crystal & case & method & remark & total hafnium spin population [electrons] & total oxygen spin population [electrons] & total tungsten spin population [electrons] \\
\hline
monoclinic HfO$_2$ & Hf-site W, spin-1 center in the -2 charge state, symmetry close to C1 & PBEsol on HSE06 geometries & this charge is never the stable one & 0.12 & 0.49 & 1.39 \\